| Crystal | Space group | Functional | Remark | net magnetization [μB/atom] |
|---|---|---|---|---|
| Hf3WN6 | Cmc21 | r²SCAN | - | 0.0 |
| hexagonal AlMnS₇Sm₃ | P6₃, #173 | r²SCAN | 4f moments left out | 0.0 |
| monoclinic CdGe₂Na₆ | C2/m, #12 | r²SCAN | - | 0.0 |
| monoclinic I₄NaSb | C2/m, #12 | r²SCAN+rVV10 | - | 0.0 |
| tetragonal Fe₃Ga₂Mn₃ | P4̄m2, #115 | r²SCAN | - | 0.9 |
| rhombohedral GaGeSe | R3̄m, #166 | vdW-DF3-opt2 | - | 0.0 |
| orthorhombic MnO₄V | Cmcm, #63 | r²SCAN | - | 0.0 |
| MgGeP2 | I-42d | HSE | - | 0.0 |
| orthorhombic BaTe₄Y₂ | Pnma, #62 | r²SCAN | - | 0.0 |
| cubic LiO₈Tl₅ | F4̄3m, #216 | HSE | - | 0.0 |
| AlGeP | P3m1 | r²SCAN | - | 0.0 |
| cubic PdSc₄Zn₃ | Im3̄m, #229 | r²SCAN | - | 0.0 |